First-principles data

We ran B2GP-PLYP-D3(BJ)//ωB97X-D3(BJ) on the gas-phase ion-pair formation e⁻ + TaCl5(CO) → TaCl4(CO)⁺ + Cl⁻ + e⁻ (remark: not checked against measurements) and found that its thermochemical threshold at 0 K is 7.23 eV. When a Cl atom (bonded to Ta; Cl-Ta 2.26 Å) of intact adsorbed TaCl5 on (0001) face of low quartz (α-SiO2), terminated by geminal silanols at 9.7 per nm² (0.70 nm⁻² coverage) is calculated with r2SCAN ΔSCF on r2SCAN+rVV10 geometries (remark: not checked against measurements), the Cl 2p3/2 core-electron binding energy shift (ΔCEBE) from Cl attached to Ta by a bond of 2.27 Å in gaseous TaCl5 is -0.96 eV, the initial-state part of the Cl 2p3/2 shift (relative to Cl bonded to Ta in gaseous TaCl5, 2.27 Å from its heavy neighbour) is -0.23 eV and the final-state (screening) part of the Cl 2p3/2 shift (relative to Cl bonded to Ta in gaseous TaCl5, 2.27 Å from its heavy neighbour) is -0.73 eV. When Si2Cl6 adsorbed on a full inhibitor layer of butanethiol (bound by BuSH → C4H9S* + ½ H2; 6.1 per nm²), less one molecule per cell, on clean Cu(111) surface (1.48 nm² supercell, gas pressure 10 Pa) is calculated with transition-state theory on rev-vdW-DF2//r2SCAN+rVV10 (remark: not checked against measurements; with estimated vibrations), the log10 of the equilibrium fractional coverage by the intact molecule at 400 °C, ignoring reactions is -9.9. When a two-atom system of uncharged Mn and Sn in free space (lowest electronic state found, head-on collision, vs. center-of-mass energy) is calculated with scalar-relativistic ωB97M-V (remark: not checked against measurements), the minimum internuclear distance at a collision energy of 1000 eV is 0.612 Å and the minimum internuclear distance at a collision energy of 3000 eV is 0.4349 Å. We ran DFT (LDA) on polar orthorhombic (Pca21) HfO2 with Sr on 3.12% of the cation sites and compensating vacancies on 1.56% of the O sites ((001) film at -2% biaxial strain, one quasi-random Hf31SrO63 cell, single domain, axis 1 the long one and 3 along the polarization as counted from fluorite) (remark: not checked against measurements) and found that its elastic stiffness constant C44 is 96 GPa, its elastic stiffness constant C55 is 102 GPa and its elastic stiffness constant C66 is 143 GPa. We ran CCSD(T)//ωB97X-D3(BJ) on the O-loss channel forming CrOBr2⁻ in DEA to gaseous CrO2Br2 (remark: not checked against measurements; a large triples correction) and found that its thermochemical threshold at 0 K is 1.65 eV. When the reaction [C2F3O2]* + MoO2Cl2 → Cl* + [C2F3O2]MoO2Cl* at a full inhibitor layer of CF3COOH (bound by CF3COOH → C2O2F3* + ½ H2; 5.6 per nm²), less one molecule per cell, on bare TiN(100) (1.78 nm² cell) is calculated with r2SCAN+rVV10 (remark: an unconfirmed saddle), the Bader atomic charge of the Ti atom taking part in the reaction, at the transition state is 1.91 e, the Bader atomic charge of the O atom taking part in the reaction, at the transition state is -1.24 e, the Bader atomic charge of the Mo atom taking part in the reaction, at the transition state is 2.48 e and the Bader atomic charge of the Cl atom taking part in the reaction, at the transition state is -0.61 e. We ran r2SCAN-D4//ωB97X-D3(BJ) on the gas-phase dissociation AlCl(OEt) → AlCl + OEt (remark: not checked against measurements; a structure keeps a stray imaginary mode) and found that its bond dissociation energy at 0 K is 2.91 eV.